Relaxed structures from a DFT study of one NO molecule in porous organosilicate glass (SiCOH) with two methyl groups to three Si (modelled as Si27C18O45H54)

They can include metastable forms, forms that only their symmetry keeps from distorting, and reference structures, such as a clean host or a free molecule. Many lattices were held, and may come from another functional. Learned potentials proposed many of the starting structures, and made any amorphous part.

A cell of the film with one added NO (18 C, 54 H, 1 N, 46 O and 27 Si atoms, net moment 1 μB), relaxed in r2SCAN+rVV10:
146
Lattice="13.2797 -0.2623 0.3669 -0.2554 13.3476 0.0317 0.3638 0.0324 12.6453" pbc="T T T"
Si 6.662 3.29 0.297
O 10.146 1.569 0.412
O 3.37 0.472 0.527
O 8.254 3.392 0.544
O 4.207 6.516 0.612
Si 3.715 8.049 0.713
O 5.021 9.006 0.664
O 6.701 11.005 0.695
Si 11.996 4.663 0.972
N 8.342 8.353 0.97
Si 12.076 12.33 1.018
O 11.66 8.336 1.14
Si 7.437 12.381 1.068
Si 9.542 2.769 1.3
H 1.356 2.512 1.407
O 10.658 3.903 1.496
O 6.6 0.108 1.553
O 5.954 2.652 1.606
H 12.528 1.303 1.704
H 0.635 5.98 1.704
O 11.994 10.887 1.74
H 2.902 3.273 1.789
O 0.545 9.346 2.04
Si 3.047 0.86 2.07
C 2.202 2.488 2.1
O 2.911 8.225 2.091
O 8.465 8.767 2.051
C 12.364 0.347 2.21
Si 12.249 9.376 2.224
O 8.527 12.097 2.227
C 12.999 5.219 2.408
Si 5.97 1.285 2.469
H 11.4 0.408 2.727
O 9.12 2.196 2.745
H 0.011 4.637 2.673
O 1.933 13.034 2.817
H 13.154 0.193 2.948
O 4.464 0.923 2.891
H 12.428 5.927 3.018
Si 1.847 9.078 2.972
H 1.839 2.734 3.103
O 2.537 10.505 3.345
O 11.491 9.129 3.631
O 6.839 1.467 3.82
Si 8.565 11.972 3.856
Si 2.051 11.912 3.994
Si 8.444 1.616 4.101
H 6.897 10.19 4.105
H 6.134 11.781 4.108
H 0.999 7.157 4.246
O 9.854 11.1 4.263
O 9.036 0.133 4.414
C 1.409 8.141 4.493
C 7.001 11.217 4.47
O 0.547 11.703 4.57
Si 10.662 9.816 4.847
H 11.669 -0.016 4.857
H 8.833 8.184 4.864
H 4.24 12.424 4.988
H 2.291 7.993 5.125
H 0.659 8.687 5.075
H 8.334 3.731 5.317
C 3.205 12.421 5.334
C 8.752 2.739 5.514
C 9.539 8.574 5.603
H 6.957 11.202 5.564
H 3.233 0.082 5.66
H 9.825 2.85 5.692
C 12.091 -0.101 5.859
H 12.77 0.744 6.019
H 10.114 7.731 5.998
O 11.694 10.375 5.977
Si 12.711 11.64 6.1
H 3.121 11.732 6.181
H 8.293 2.349 6.428
H 8.969 9.008 6.429
H 11.27 -0.013 6.576
O 0.165 11.833 7.19
H 1.854 1.298 7.374
H 10.265 1.9 7.915
H 11.756 2.849 7.854
H 3.037 3.856 8.032
H 2.949 0.128 8.137
C 1.993 0.648 8.245
H 6.244 0.785 8.291
C 11.006 2.423 8.527
H 4.48 4.756 8.503
Si 0.333 12.821 8.472
H 7.063 2.323 8.619
H 0.369 4.695 8.629
C 3.461 4.499 8.81
H 2.877 5.423 8.837
H 1.185 8.946 8.91
O 12.472 0.028 8.969
C 6.802 1.349 9.045
H 10.492 3.246 9.035
H 2.063 1.278 9.138
H 2.415 7.692 9.162
H 2.872 9.401 9.162
H 7.735 0.816 9.261
C 2.094 8.693 9.468
Si 11.737 1.249 9.738
O 0.559 11.888 9.783
H 6.268 5.954 9.904
C 13.34 4.675 10.018
H 12.274 4.923 10.002
H 0.598 5.836 9.971
H 11.556 7.641 10.101
H 5.012 7.178 10.174
H 5.341 9.756 10.237
O 4.419 2.321 10.321
H 6.381 11.192 10.339
Si 3.461 3.625 10.437
O 10.518 0.627 10.625
Si 5.833 1.564 10.59
O 12.825 1.956 10.722
C 5.809 6.605 10.656
H 7.057 9.587 10.651
O 1.961 3.143 10.831
Si 0.381 3.537 10.813
C 6.171 10.214 10.785
H 11.624 9.244 10.853
H 6.577 7.306 10.995
C 11.353 8.196 11.023
O 2.767 12.45 11.08
O 5.462 0.107 11.216
H 10.278 8.155 11.22
Si 1.275 11.834 11.228
Si 1.796 8.792 11.284
O 6.733 2.412 11.643
O 4.028 4.577 11.625
O 0.629 7.762 11.747
O 1.323 10.291 11.698
Si 5.192 5.616 12.084
O 3.163 8.424 12.067
Si 3.983 12.809 12.088
Si 10.322 0.257 12.182
O 0.485 12.679 12.348
Si 12.303 7.506 12.437
O 8.57 13.011 12.418
Si 5.771 10.429 12.57
O 13.214 3.662 12.692
O 6.443 4.802 12.722
O 11.882 5.959 12.708
O 11.151 12.506 12.673
O 4.51 11.444 12.772

A cell of the film with one added NO (18 C, 54 H, 1 N, 46 O and 27 Si atoms, net moment 1 μB), relaxed in r2SCAN+rVV10:
146
Lattice="13.2797 -0.2623 0.3669 -0.2554 13.3476 0.0317 0.3638 0.0324 12.6453" pbc="T T T"
Si 6.664 3.287 0.297
O 10.152 1.572 0.412
O 3.371 0.47 0.53
O 8.256 3.391 0.543
O 4.205 6.514 0.611
O 5.028 9 0.645
Si 3.717 8.049 0.707
O 6.698 11.006 0.675
O 8.387 8.375 0.911
Si 11.997 4.664 0.975
Si 12.077 12.33 1.02
O 11.658 8.337 1.144
Si 7.435 12.376 1.065
Si 9.544 2.769 1.3
H 1.357 2.515 1.408
O 10.659 3.904 1.498
O 6.596 0.098 1.556
O 5.958 2.644 1.604
H 12.527 1.303 1.71
H 0.637 5.98 1.707
O 11.997 10.886 1.741
H 2.906 3.275 1.781
N 8.466 8.724 2.018
O 0.55 9.344 2.035
Si 3.047 0.863 2.071
C 2.206 2.493 2.097
O 2.922 8.235 2.089
C 12.363 0.346 2.214
Si 12.255 9.376 2.227
O 8.521 12.082 2.226
C 13 5.221 2.412
Si 5.972 1.279 2.47
H 11.399 0.405 2.729
O 9.122 2.194 2.743
H 0.01 4.64 2.679
O 1.93 13.04 2.821
O 4.464 0.924 2.893
H 13.153 0.191 2.953
H 12.429 5.931 3.02
Si 1.852 9.082 2.969
H 1.848 2.743 3.101
O 2.536 10.511 3.344
O 11.501 9.13 3.637
O 6.842 1.461 3.819
Si 8.562 11.963 3.856
Si 2.047 11.917 3.996
Si 8.447 1.61 4.098
H 6.894 10.188 4.128
H 6.132 11.778 4.113
H 1.007 7.158 4.239
O 9.85 11.088 4.262
O 9.041 0.126 4.407
C 1.416 8.141 4.489
C 6.998 11.219 4.481
O 0.543 11.706 4.568
H 11.659 -0.016 4.86
H 8.854 8.162 4.876
Si 10.665 9.812 4.852
H 4.236 12.427 4.991
H 2.298 7.993 5.12
H 0.665 8.686 5.071
H 8.338 3.722 5.319
C 3.201 12.423 5.337
C 8.755 2.729 5.514
C 9.553 8.565 5.614
H 6.956 11.218 5.575
H 3.228 0.083 5.665
H 9.829 2.84 5.693
C 12.088 -0.097 5.859
H 12.769 0.749 6.01
H 10.136 7.731 6.018
O 11.693 10.38 5.982
Si 12.71 11.645 6.101
H 3.117 11.732 6.183
H 8.295 2.339 6.427
H 8.977 9.001 6.437
H 11.274 -0.005 6.582
O 0.167 11.84 7.189
H 1.855 1.303 7.374
H 10.261 1.906 7.921
H 11.752 2.853 7.857
H 3.035 3.857 8.034
H 2.95 0.133 8.137
C 1.994 0.653 8.245
H 6.24 0.779 8.292
C 11.004 2.428 8.532
H 4.48 4.756 8.505
Si 0.334 12.826 8.471
H 7.06 2.318 8.614
H 0.369 4.696 8.632
C 3.461 4.499 8.812
H 2.877 5.424 8.841
H 1.185 8.955 8.907
O 12.473 0.034 8.969
C 6.8 1.345 9.043
H 10.492 3.251 9.041
H 2.064 1.283 9.138
H 2.407 7.695 9.157
H 2.873 9.402 9.161
H 7.733 0.813 9.258
C 2.091 8.697 9.465
Si 11.736 1.252 9.741
O 0.558 11.893 9.783
H 6.27 5.947 9.906
C 13.341 4.676 10.021
H 12.274 4.925 10.006
H 0.599 5.837 9.973
H 11.536 7.648 10.109
H 5.013 7.17 10.171
H 5.33 9.753 10.224
O 4.42 2.32 10.321
H 6.36 11.195 10.32
Si 3.461 3.623 10.438
O 10.519 0.625 10.626
Si 5.833 1.563 10.589
H 7.049 9.595 10.628
O 12.824 1.958 10.726
C 5.81 6.599 10.656
O 1.961 3.141 10.833
Si 0.381 3.538 10.816
C 6.159 10.216 10.768
H 11.593 9.248 10.868
H 6.576 7.303 10.993
C 11.334 8.196 11.035
O 2.766 12.458 11.078
O 5.464 0.108 11.219
H 10.26 8.144 11.235
Si 1.275 11.84 11.227
Si 1.793 8.796 11.281
O 6.736 2.413 11.64
O 4.028 4.574 11.627
O 0.621 7.77 11.741
O 1.328 10.296 11.696
Si 5.192 5.613 12.085
O 3.158 8.419 12.065
Si 3.983 12.81 12.088
Si 10.323 0.258 12.184
O 0.485 12.682 12.349
Si 12.297 7.508 12.44
O 8.571 13.016 12.423
Si 5.768 10.429 12.555
O 13.217 3.665 12.695
O 6.442 4.799 12.726
O 11.882 5.961 12.712
O 11.151 12.506 12.676
O 4.504 11.439 12.765

A cell of the film with one added NO (18 C, 54 H, 1 N, 46 O and 27 Si atoms, net moment 1 μB), relaxed in r2SCAN+rVV10:
146
Lattice="13.2797 -0.2623 0.3669 -0.2554 13.3476 0.0317 0.3638 0.0324 12.6453" pbc="T T T"
Si 6.656 3.28 0.303
O 10.138 1.569 0.429
O 3.387 0.453 0.539
O 8.248 3.396 0.541
O 4.195 6.509 0.626
N 8.367 7 0.652
Si 3.722 8.048 0.733
O 5.041 8.988 0.681
O 6.723 10.981 0.744
Si 11.978 4.685 0.975
Si 12.091 12.343 1.038
Si 7.449 12.369 1.1
O 11.655 8.355 1.156
Si 9.533 2.775 1.305
H 1.375 2.51 1.384
O 10.643 3.917 1.491
O 6.598 0.092 1.567
O 5.961 2.639 1.616
H 12.534 1.321 1.713
H 0.604 6.017 1.717
O 8.491 6.515 1.703
H 2.921 3.267 1.772
O 12.017 10.903 1.767
Si 3.054 0.857 2.075
C 2.215 2.488 2.084
O 2.922 8.231 2.112
O 0.547 9.339 2.06
C 12.375 0.366 2.224
Si 12.255 9.386 2.243
O 8.538 12.118 2.266
C 12.974 5.242 2.417
Si 5.974 1.274 2.481
H 11.411 0.425 2.74
H -0.005 4.657 2.674
O 9.113 2.214 2.755
O 1.932 13.04 2.829
O 4.466 0.92 2.905
H 13.166 0.22 2.963
H 12.393 5.937 3.033
Si 1.852 9.081 2.99
H 1.845 2.744 3.081
O 2.538 10.511 3.357
O 11.49 9.144 3.647
O 6.843 1.456 3.832
Si 8.584 11.999 3.894
Si 2.054 11.92 4.007
Si 8.444 1.636 4.116
H 6.929 10.208 4.158
H 6.155 11.792 4.157
H 1.014 7.158 4.266
O 9.875 11.127 4.297
O 9.056 0.163 4.446
C 1.417 8.145 4.513
C 7.027 11.238 4.518
O 0.553 11.711 4.589
H 11.688 -0.005 4.878
H 8.847 8.192 4.871
Si 10.673 9.832 4.871
H 4.247 12.432 4.995
H 2.297 8.004 5.149
H 0.661 8.688 5.09
H 8.309 3.765 5.301
C 3.212 12.429 5.344
C 8.73 2.779 5.518
C 9.543 8.59 5.617
H 6.986 11.225 5.612
H 3.241 0.089 5.672
H 9.801 2.9 5.707
C 12.101 -0.095 5.883
H 10.116 7.75 6.021
O 11.709 10.377 6.003
H 12.781 0.749 6.051
Si 12.722 11.647 6.123
H 3.131 11.738 6.19
H 8.263 2.399 6.431
H 8.96 9.022 6.435
H 11.276 -0.008 6.594
O 0.176 11.839 7.212
H 1.855 1.305 7.4
H 10.25 1.88 7.929
H 11.736 2.836 7.864
H 3.038 3.831 8.043
H 2.954 0.136 8.159
C 1.997 0.654 8.27
H 6.207 0.813 8.283
C 10.988 2.409 8.539
H 4.481 4.732 8.515
Si 0.339 12.824 8.496
H 7.027 2.348 8.623
H 0.363 4.696 8.63
C 3.46 4.48 8.818
H 2.878 5.405 8.834
H 1.182 8.946 8.94
O 12.477 0.029 8.995
C 6.773 1.367 9.039
H 10.471 3.231 9.044
H 7.71 0.833 9.235
H 2.068 1.283 9.163
H 2.398 7.681 9.193
H 2.873 9.385 9.19
C 2.088 8.685 9.497
Si 11.727 1.245 9.757
O 0.566 11.888 9.805
H 6.253 5.945 9.915
C 13.333 4.682 10.018
H 12.268 4.935 9.999
H 0.595 5.842 9.967
H 11.579 7.673 10.111
H 4.997 7.17 10.182
H 5.396 9.754 10.257
O 4.402 2.311 10.355
H 6.442 11.183 10.377
Si 3.448 3.619 10.453
O 10.514 0.616 10.645
Si 5.822 1.559 10.598
O 12.804 1.969 10.741
C 5.794 6.598 10.666
H 7.107 9.574 10.687
O 1.944 3.144 10.842
Si 0.367 3.549 10.821
C 6.222 10.205 10.816
H 11.721 9.276 10.852
H 6.563 7.298 11.005
C 11.398 8.243 11.028
O 2.781 12.425 11.099
O 5.469 0.095 11.215
H 10.321 8.258 11.22
Si 1.28 11.831 11.25
Si 1.796 8.791 11.314
O 6.731 2.4 11.65
O 4.008 4.579 11.637
O 1.312 10.288 11.723
O 0.638 7.755 11.79
Si 5.178 5.612 12.095
O 3.171 8.44 12.091
Si 4.001 12.791 12.1
Si 10.323 0.251 12.204
O 0.499 12.69 12.365
O 8.578 12.992 12.445
Si 12.306 7.525 12.454
Si 5.801 10.415 12.597
O 13.203 3.691 12.696
O 6.426 4.788 12.728
O 11.858 5.983 12.713
O 11.164 12.512 12.696
O 4.539 11.431 12.784

A cell of the film with one added NO (18 C, 54 H, 1 N, 46 O and 27 Si atoms, net moment 1 μB), relaxed in r2SCAN+rVV10:
146
Lattice="13.2797 -0.2623 0.3669 -0.2554 13.3476 0.0317 0.3638 0.0324 12.6453" pbc="T T T"
Si 6.654 3.283 0.306
O 10.135 1.577 0.418
O 3.388 0.458 0.546
O 8.246 3.406 0.543
O 4.192 6.511 0.622
O 8.457 6.954 0.688
Si 3.719 8.051 0.726
O 5.039 8.989 0.67
O 6.721 10.983 0.736
Si 11.988 4.679 0.975
Si 12.087 12.345 1.038
Si 7.444 12.369 1.099
O 11.659 8.354 1.153
Si 9.532 2.78 1.301
H 1.372 2.512 1.398
O 10.644 3.921 1.486
O 6.59 0.088 1.569
O 5.962 2.637 1.618
H 12.528 1.322 1.717
H 0.618 5.998 1.721
N 8.6 6.414 1.71
H 2.918 3.27 1.783
O 12.017 10.903 1.763
Si 3.054 0.86 2.083
C 2.214 2.49 2.095
O 2.923 8.237 2.107
O 0.548 9.342 2.059
C 12.37 0.366 2.226
Si 12.255 9.387 2.24
O 8.531 12.117 2.267
C 12.985 5.227 2.419
Si 5.974 1.273 2.484
H 11.406 0.422 2.743
O 9.114 2.214 2.749
H 0 4.641 2.677
O 1.932 13.041 2.835
O 4.466 0.923 2.912
H 13.161 0.219 2.964
H 12.406 5.926 3.033
Si 1.854 9.083 2.988
H 1.846 2.745 3.094
O 2.539 10.513 3.357
O 11.489 9.145 3.644
O 6.848 1.454 3.832
Si 8.584 12.003 3.895
Si 2.054 11.919 4.01
Si 8.449 1.639 4.112
H 6.913 10.226 4.183
H 6.156 11.818 4.173
H 1.016 7.16 4.263
O 9.871 11.125 4.293
O 9.066 0.167 4.441
C 1.423 8.145 4.51
C 7.025 11.257 4.533
O 0.552 11.706 4.589
H 11.687 -0.007 4.876
H 8.85 8.187 4.865
Si 10.671 9.831 4.868
H 4.244 12.435 5
H 2.306 7.999 5.141
H 0.672 8.689 5.093
H 8.311 3.768 5.295
C 3.21 12.427 5.349
C 8.736 2.783 5.512
C 9.54 8.589 5.613
H 6.992 11.255 5.627
H 3.235 0.086 5.678
H 9.807 2.907 5.698
C 12.103 -0.096 5.88
H 12.786 0.747 6.044
H 10.113 7.75 6.022
O 11.705 10.376 6.002
Si 12.72 11.644 6.122
H 3.131 11.735 6.194
H 8.272 2.403 6.427
H 8.953 9.023 6.427
H 11.281 -0.005 6.593
O 0.175 11.836 7.211
H 1.857 1.304 7.394
H 10.246 1.879 7.925
H 11.728 2.842 7.865
H 3.033 3.835 8.038
H 2.952 0.133 8.155
C 1.997 0.654 8.265
H 6.218 0.795 8.294
C 10.982 2.409 8.538
H 4.479 4.732 8.509
Si 0.337 12.826 8.492
H 7.037 2.333 8.623
H 0.359 4.694 8.63
C 3.458 4.481 8.814
H 2.878 5.408 8.834
H 1.19 8.969 8.929
O 12.474 0.03 8.987
C 6.782 1.356 9.046
H 10.461 3.227 9.046
H 2.068 1.283 9.158
H 2.409 7.704 9.18
H 2.881 9.409 9.186
H 7.717 0.824 9.25
C 2.095 8.706 9.488
Si 11.724 1.243 9.752
O 0.564 11.895 9.805
H 6.252 5.944 9.914
C 13.33 4.677 10.018
H 12.264 4.927 10.001
H 0.59 5.838 9.969
H 11.532 7.656 10.12
H 5.009 7.18 10.186
H 5.379 9.768 10.251
O 4.408 2.314 10.351
Si 3.447 3.618 10.447
H 6.428 11.195 10.371
O 10.511 0.612 10.64
Si 5.826 1.56 10.601
O 12.802 1.964 10.737
C 5.8 6.598 10.668
H 7.091 9.583 10.672
O 1.945 3.137 10.834
Si 0.367 3.542 10.818
C 6.209 10.215 10.808
H 11.663 9.263 10.855
H 6.576 7.29 11.008
C 11.36 8.226 11.039
O 2.779 12.44 11.101
O 5.47 0.098 11.224
H 10.287 8.224 11.249
Si 1.28 11.841 11.25
Si 1.797 8.803 11.304
O 4.003 4.582 11.63
O 6.734 2.403 11.652
O 1.317 10.299 11.723
O 0.632 7.77 11.767
Si 5.173 5.611 12.093
O 3.166 8.438 12.085
Si 3.998 12.797 12.105
Si 10.319 0.254 12.201
O 0.494 12.697 12.364
O 8.573 12.999 12.447
Si 12.305 7.525 12.451
Si 5.796 10.419 12.591
O 13.207 3.679 12.696
O 6.416 4.787 12.732
O 11.875 5.978 12.714
O 11.158 12.516 12.698
O 4.533 11.433 12.786

A cell of the film with one added NO (18 C, 54 H, 1 N, 46 O and 27 Si atoms, net moment 1 μB), relaxed in r2SCAN+rVV10:
146
Lattice="13.2797 -0.2623 0.3669 -0.2554 13.3476 0.0317 0.3638 0.0324 12.6453" pbc="T T T"
Si 6.666 3.286 0.284
O 10.146 1.576 0.415
O 8.255 3.401 0.539
O 3.397 0.466 0.552
O 4.195 6.512 0.597
O 5.035 8.99 0.625
Si 3.717 8.051 0.698
O 6.722 10.979 0.703
Si 11.999 4.677 0.973
Si 12.089 12.344 1.034
Si 7.44 12.364 1.085
O 11.671 8.342 1.172
Si 9.544 2.78 1.297
H 1.368 2.51 1.392
O 10.662 3.913 1.49
O 6.576 0.074 1.555
O 5.963 2.629 1.586
H 12.525 1.319 1.721
H 0.641 5.985 1.706
H 2.905 3.277 1.797
O 12.018 10.899 1.753
Si 3.054 0.867 2.087
C 2.203 2.491 2.098
O 2.934 8.242 2.086
O 0.562 9.354 2.056
C 12.369 0.361 2.227
Si 12.267 9.39 2.246
O 8.518 12.108 2.261
C 13.004 5.226 2.411
Si 5.975 1.272 2.462
H 11.406 0.414 2.745
O 9.127 2.214 2.746
H 0.013 4.642 2.674
O 1.944 13.042 2.84
O 4.468 0.944 2.917
H 13.162 0.214 2.964
H 12.437 5.936 3.023
Si 1.871 9.085 2.977
H 1.826 2.739 3.095
O 2.557 10.512 3.354
O 11.509 9.155 3.655
O 6.853 1.453 3.806
Si 8.579 11.998 3.89
Si 2.065 11.915 4.011
Si 8.452 1.636 4.102
H 1.033 7.155 4.243
H 6.907 10.225 4.184
H 6.153 11.819 4.182
O 9.869 11.121 4.286
O 9.064 0.163 4.433
C 1.444 8.137 4.495
C 7.022 11.255 4.536
O 0.561 11.699 4.583
H 11.695 0.002 4.867
H 8.868 8.185 4.875
Si 10.679 9.839 4.872
H 4.252 12.423 5.011
H 2.329 7.985 5.121
H 0.696 8.68 5.084
H 8.279 3.756 5.296
C 3.216 12.415 5.358
N 4.07 2.664 5.548
C 8.717 2.776 5.51
C 9.558 8.591 5.621
H 6.995 11.25 5.63
H 3.24 0.071 5.695
H 9.784 2.914 5.705
C 12.124 -0.079 5.866
O 5.168 2.878 5.874
H 12.812 0.762 6.014
H 10.136 7.758 6.032
O 11.705 10.397 6.006
Si 12.732 11.657 6.116
H 3.133 11.716 6.197
H 8.25 2.385 6.419
H 8.969 9.025 6.435
H 11.31 0.022 6.589
O 0.189 11.853 7.204
H 1.873 1.319 7.379
H 10.235 1.881 7.927
H 11.717 2.842 7.851
H 2.996 3.817 8.026
H 2.961 0.155 8.158
C 2.003 0.675 8.256
H 6.211 0.766 8.285
C 10.975 2.414 8.532
H 4.473 4.689 8.45
Si 0.346 12.845 8.483
H 7.018 2.315 8.58
H 0.357 4.702 8.62
C 3.453 4.467 8.78
H 2.893 5.407 8.796
H 1.185 8.967 8.901
O 12.479 0.044 8.974
C 6.778 1.343 9.023
H 10.456 3.235 9.038
H 2.066 1.31 9.145
H 7.721 0.823 9.226
H 2.414 7.715 9.163
H 2.871 9.424 9.162
C 2.091 8.716 9.464
Si 11.725 1.252 9.745
O 0.571 11.918 9.798
H 6.254 5.946 9.887
C 13.333 4.686 10.01
H 12.268 4.936 9.998
H 0.594 5.848 9.957
H 5.018 7.186 10.171
H 11.447 7.671 10.15
H 5.356 9.788 10.222
O 4.414 2.316 10.329
H 6.405 11.215 10.334
Si 3.454 3.62 10.423
O 10.518 0.614 10.636
Si 5.833 1.564 10.582
C 5.813 6.602 10.645
H 7.071 9.603 10.626
O 12.806 1.975 10.725
O 1.952 3.146 10.819
Si 0.374 3.551 10.808
C 6.19 10.234 10.772
H 11.573 9.274 10.897
H 6.593 7.294 10.976
C 11.295 8.229 11.079
O 2.781 12.462 11.099
O 5.476 0.112 11.226
Si 1.284 11.856 11.242
H 10.228 8.206 11.322
Si 1.787 8.812 11.28
O 6.748 2.417 11.62
O 4.018 4.588 11.598
O 0.608 7.789 11.73
O 1.324 10.311 11.706
Si 5.186 5.615 12.071
O 3.148 8.428 12.065
Si 4.002 12.811 12.103
Si 10.325 0.255 12.197
O 0.498 12.703 12.364
O 8.577 13.004 12.443
Si 12.291 7.527 12.456
Si 5.792 10.426 12.56
O 13.219 3.683 12.688
O 6.428 4.792 12.716
O 11.88 5.977 12.716
O 11.162 12.514 12.692
O 4.532 11.44 12.774

A cell of the film with one added NO (18 C, 54 H, 1 N, 46 O and 27 Si atoms, net moment 1 μB), relaxed in r2SCAN+rVV10:
146
Lattice="13.2797 -0.2623 0.3669 -0.2554 13.3476 0.0317 0.3638 0.0324 12.6453" pbc="T T T"
Si 6.659 3.292 0.29
O 10.142 1.574 0.402
O 3.385 0.473 0.523
O 8.251 3.399 0.53
O 4.193 6.516 0.612
O 5.027 8.998 0.638
Si 3.712 8.054 0.707
O 6.711 10.991 0.712
Si 11.994 4.67 0.969
Si 12.087 12.343 1.026
Si 7.441 12.372 1.081
O 11.669 8.347 1.159
Si 9.538 2.775 1.287
H 1.365 2.514 1.385
O 10.655 3.908 1.486
O 6.594 0.098 1.551
O 5.962 2.646 1.6
H 12.525 1.32 1.706
H 0.639 5.971 1.706
H 2.907 3.276 1.775
O 12.015 10.901 1.751
Si 3.052 0.864 2.062
C 2.206 2.492 2.083
O 2.924 8.244 2.092
O 0.554 9.355 2.058
C 12.368 0.364 2.214
Si 12.261 9.39 2.239
O 8.524 12.11 2.252
C 12.999 5.214 2.409
Si 5.973 1.281 2.465
H 11.404 0.419 2.73
O 9.116 2.201 2.732
H 0.006 4.627 2.67
O 1.935 13.04 2.81
O 4.465 0.929 2.89
H 13.159 0.217 2.953
H 12.433 5.923 3.022
Si 1.862 9.089 2.981
H 1.836 2.74 3.083
O 2.55 10.517 3.353
O 11.493 9.149 3.642
O 6.843 1.462 3.816
Si 8.574 11.995 3.88
Si 2.057 11.926 3.995
Si 8.446 1.633 4.095
H 6.146 11.803 4.149
H 6.909 10.213 4.163
H 1.023 7.164 4.251
O 9.863 11.121 4.283
O 9.051 0.159 4.428
C 1.437 8.146 4.501
C 7.015 11.246 4.513
O 0.553 11.712 4.569
H 11.689 0.001 4.858
H 8.847 8.194 4.877
Si 10.671 9.835 4.863
H 4.241 12.462 4.989
H 2.324 7.992 5.124
H 0.692 8.689 5.093
H 8.35 3.776 5.257
C 3.205 12.448 5.334
C 8.743 2.782 5.491
C 9.546 8.593 5.618
H 6.977 11.244 5.607
H 3.222 0.106 5.659
H 9.814 2.882 5.691
C 12.108 -0.084 5.862
H 12.79 0.759 6.022
H 10.12 7.754 6.024
O 11.705 10.39 5.992
Si 12.725 11.655 6.106
H 3.128 11.759 6.182
H 8.257 2.428 6.405
H 8.967 9.032 6.437
H 11.286 0.008 6.577
O 6.592 6.41 6.859
O 0.182 11.848 7.192
H 1.86 1.317 7.385
N 7.21 5.571 7.379
H 11.718 2.846 7.85
H 10.239 1.879 7.915
H 3.054 3.867 8.026
H 2.955 0.146 8.147
C 1.999 0.665 8.255
H 6.224 0.816 8.271
C 10.975 2.411 8.525
H 4.499 4.757 8.516
Si 0.34 12.836 8.476
H 7.037 2.356 8.608
H 0.36 4.706 8.616
C 3.474 4.507 8.809
H 2.896 5.435 8.831
H 1.19 8.981 8.905
O 12.476 0.038 8.965
C 6.786 1.376 9.026
H 10.452 3.228 9.034
H 2.068 1.294 9.149
H 7.724 0.846 9.228
H 2.409 7.716 9.153
H 2.879 9.422 9.167
C 2.094 8.717 9.465
Si 11.725 1.248 9.736
O 0.56 11.904 9.789
H 6.248 5.929 9.909
C 13.329 4.686 10.005
H 12.263 4.935 9.987
H 0.587 5.848 9.958
H 11.465 7.658 10.138
H 4.996 7.162 10.158
H 5.37 9.777 10.226
O 4.407 2.323 10.325
H 6.413 11.208 10.345
Si 3.453 3.629 10.434
O 10.517 0.609 10.625
Si 5.827 1.573 10.579
C 5.793 6.595 10.65
H 7.083 9.6 10.646
O 12.807 1.971 10.715
O 1.948 3.15 10.813
Si 0.369 3.549 10.8
C 6.198 10.228 10.782
H 11.588 9.263 10.88
H 6.563 7.3 10.977
C 11.308 8.219 11.064
O 2.775 12.454 11.079
O 5.469 0.111 11.201
Si 1.279 11.848 11.233
H 10.24 8.197 11.302
Si 1.789 8.807 11.28
O 6.73 2.418 11.633
O 4.011 4.578 11.629
O 0.613 7.781 11.73
O 1.321 10.305 11.704
Si 5.178 5.616 12.085
O 3.15 8.426 12.068
Si 3.995 12.812 12.081
Si 10.323 0.251 12.186
Si 12.294 7.522 12.449
O 0.494 12.698 12.352
O 8.576 12.998 12.431
Si 5.786 10.43 12.566
O 13.211 3.677 12.68
O 6.428 4.801 12.722
O 11.879 5.974 12.716
O 11.16 12.51 12.684
O 4.526 11.446 12.762
